formula & case & theory & remark & distance of the departing oxygen atom from the attacked silicon atom [Å] & Si(attacked)–H(attacking, from the molecule) distance [Å] & H–H separation between the attacking and transferring atoms of the molecule [Å] & O(leaving)–H(transferred) distance [Å] \\
\hline
a-La$_2$Si$_2$O$_7$ & reaction Si-O + H2 → Si-H + H-O of one molecule with one Si-O bond, single reactive Si–O bond (1.59 Å, chosen for low TS energy), attacked Si coordinated to 4 O, leaving O coordinated to 1 Si and 2 La, making 94° and 114° with the bond, in the post-reaction structure & r²SCAN+rVV10 & a learned potential made the glass; other bonds change too; the attacked bond doesn't fully break & 1.69 & 1.65 & 2.24 & 0.98 \\